bare Mo(110), surface Mo atom (bonded to 10 Mo, and to O of the adsorbate; 0.1 Å above the adsorbate-free surface's top heavy atom; one of 2 alike) beside intact adsorbed CO2, coverage 0.89 per nm² | r²SCAN ΔSCF on r²SCAN+rVV10 geometries (remark: at best metastable, as a reacted form is lower) | Mo 3d5/2 core-level binding energy relative to EF (calibrated against one experimental peak): 227.87 eV | ΔEB(Mo 3d5/2) relative to the substrate line: -0.03 eV | Mo 3d5/2 BE shift from the substrate line (initial-state part only): 0.12 eV | relaxation contribution to the Mo 3d5/2 chemical shift with respect to the substrate peak: -0.15 eV